Calculated properties

Task: estimate the DFT-PBE result for orthorhombic Ta3Mn2Co5B5 in Pmmn, #59.
Answer: magnetic moment per atom 0.23 μB/atom

In experiments on unstrained Ni (fcc, Fm-3m), the saturation moment per atom is 0.6 μB.
Q: What does DFT-PBEsol give for Ni in Fm-3m (+1.6% uniaxial strain along [001], other dimensions held)?
A: The magnetic moment per atom is 0.63 μB/atom.